Calculated properties

C at an interstitial site near the interface of nitrided SiO2 on 4H-SiC(11-20), 2.3 Å into the 4H-SiC from interface 2, bonded to 1 C + 1 N + 1 Si at charge +2, bonded to 4 Si at charge -1 by DFT-r2SCAN (remark: one site in one model; the defect moves or rebonds away from this site; the same calculation in HSE06 missed its lab check) -> ε(+1/0) − E_VBM, 4H-SiC 0.80 eV